Computed values

crystal	space group	system	method	remark	result
CuAl2-type Ta2Ni	-	-1.5% biaxial strain in the (001) plane	EAM (force field)	-	elastic strain energy 5.482 meV atom⁻¹; ⟨σ∥⟩ (tension positive) -3.749 GPa
wurtzite CdS	-	+1.5% shear strain between [0001] and [1-100]	vdW-DF-cx	-	elastic strain energy 0.212 meV atom⁻¹; tangential stress 0.193 GPa
diamond (C)	-	+3.38% shear strain between [001] and [110]	PBEsol	-	elastic strain energy 11.48 meV atom⁻¹; tangential stress 19.36 GPa
2H-YCuO2	-	+1.2% shear strain between [11-20] and [1-100]	TM	-	elastic strain energy 0.421 meV atom⁻¹; tangential stress 0.710 GPa
α-PbO2-type GeO2	-	-0.75% biaxial strain in the (001) plane	LAK	-	elastic strain energy 2.523 meV atom⁻¹; ⟨σ∥⟩ (tension positive) -4.182 GPa
N3 W1 Y1	No. 161	-3% uniaxial strain along [11-20]	r²SCAN	-	elastic strain energy 6.387 meV atom⁻¹; uniaxial normal stress (compression negative) -6.143 GPa
Li5 P1 S1	No. 123	+0.8% uniaxial strain along [001]	r²SCAN	-	elastic strain energy 0.175 meV atom⁻¹; uniaxial normal stress (compression negative) 0.499 GPa
Ti2 W1	No. 139	-1.5% biaxial strain in the (001) plane	EAM (force field)	doubtful: it relaxed to a cell whose proportions differ from the given one's by over 8%	elastic strain energy 2.707 meV atom⁻¹; ⟨σ∥⟩ (tension positive) -1.397 GPa